Computed values

1. zinc blende ZnS: HISS calculated largest energy gap near the Fermi level 3.822 eV, calculated occupied-unoccupied gap 3.822 eV; vs lab value: band gap 3.7 eV (zinc blende)